First-principles data

MACE-MPA-0 (machine-learned potential) predicts that MgSiS₃ [R3̄, rhombohedral] has a volume per atom of 18.0 Å3/atom.

DFT (r2SCAN) gives Ag₂BaSiSe₄ [I4̄2m, tetragonal] a volume per atom of 26.3 Å3/atom.